Crystal	Symmetry	Functional	Result
CsSbH2Br8	P-1	r2SCAN+rVV10 shifted to the HSE06 gap	long-wavelength refractive index 1.92; high-frequency dielectric constant ε_∞ 3.68; optical constant n at 589 nm 2.08; static electronic birefringence 0.064; refractive-index anisotropy at 589 nm 0.203; energy at which direct absorption first reaches 1 per micrometre 2.00 eV
Fe2 O6 Rh1	P42/mnm	r2SCAN+U	magnetisation μ_0M 0.89 T; spin polarization P at the Fermi energy 100 %